defect chalcopyrite mercury gallium selenide by r2SCAN (remark: without LO-TO splitting) → highest zone-center phonon 254 cm⁻¹
In2GaAlN4 in P3m1, -0.5% biaxial strain in the (0001) plane by GW (G0W0 from PBEsol) → theoretical band gap 1.10 eV
Ag6AlBi in Pmm2, +1.5% uniaxial strain along [010] by PBE → density of states within about 0.2 eV of the Fermi level 0.290 states/eV per atom
PtPdNi2Si4 in Pm, +1% biaxial strain in the (100) plane by PBE → longest distance from Pt to its first shell of neighbours 2.858 Å, strain normal to the (100) plane -0.777 %
Pt3Cu5 in P2/m by SevenNet-0 (machine-learned potential) → lowest optical phonon at the zone centre (negative if imaginary) 37.69 cm⁻¹
rocksalt tin antimonide in Fm-3m by optB86b-vdW → bulk modulus 55 GPa
NaV3Ni2O8 in Cm by PBE+U → lattice constant a 10.55 Å, lattice constant b 5.903 Å, lattice constant c 6.149 Å, β of the conventional cell 124.4 °
Cd2TeSe in P-4m2, -3.6% biaxial strain in the (110) plane by HSE06@PBE → theoretical band gap 1.09 eV